First-principles data

Within PET-MAD-S 1.6 (machine-learned potential), Mg3SbAs [P2/c] (2 + 2 superlattice) is found to have a formation energy of -0.6 eV/atom.
SnTiS2TeSe [P3m1] (m/n superlattice, m = 2, n = 2) was studied in PBE+D3(BJ), where its formation energy equals -0.7 eV/atom.
H2CaCdO2Cl2 [P3m1] (m/n superlattice, m = 3, n = 3) was studied in GGA-PBE, where its formation energy equals -1.6 eV/atom.
Ga2PSb [R3m] was studied in DFT-LDA, where its formation energy equals -0.2 eV/atom.
Within r²SCAN+rVV10, PdNiPt2Ge4 [Pm] (m/n superlattice, m = 1, n = 1) (remark: doubtful: it includes the strain energy of another functional's geometry) is found to have a formation energy of -0.4 eV/atom.
Within SevenNet-l3i5+D3(BJ) (machine-learned potential), a two-dimensional structure of Al2SeS is found to have a formation energy of -0.7 eV/atom.
FeMnPb4Se4Te2 [P3m1] (m/n superlattice, m = 2, n = 2) was studied in GGA-PBEsol, where its formation energy equals -0.3 eV/atom.
Na4SiGeO6 [Cm] (m/n superlattice, m = 1, n = 1) was studied in r2SCAN meta-GGA (remark: doubtful: it includes the strain energy of another functional's geometry), where its formation energy equals -2.3 eV/atom.
Nb3AsP2 [Imm2] was studied in r2SCAN meta-GGA (remark: doubtful: it includes the strain energy of another functional's geometry), where its formation energy equals -1.0 eV/atom.
Zr2CS MAX phase [P6_3/mmc] was studied in r2SCAN meta-GGA, where its formation energy equals -1.6 eV/atom.
Within PET-OMat-S+D3(BJ) (machine-learned potential), ZnHgSeTe [P3m1] is found to have a formation energy of -0.3 eV/atom.
Within MACE-MPA-0 (machine-learned potential), GaBiSb2Se6 [P1] (2 + 2 superlattice) is found to have a formation energy of -0.3 eV/atom.
In2CuAgSe2S2 [C2] (m/n superlattice, m = 1, n = 1) was studied in PET-OMat-S (machine-learned potential), where its formation energy equals -0.4 eV/atom.
Mo4NiPtAg2 [Pmm2] (1 + 1 superlattice) was studied in GGA-PBEsol (remark: doubtful: it includes the strain energy of another functional's geometry), where its formation energy equals 0.2 eV/atom.
Within rev-vdW-DF2, Sn2Pb2TeSSe2 [P4/mmm] (m/n superlattice, m = 1, n = 1) is found to have a formation energy of -0.5 eV/atom.
TiMoGe2 [P-6m2] was studied in PET-OMAD-S (machine-learned potential), where its formation energy equals -0.3 eV/atom.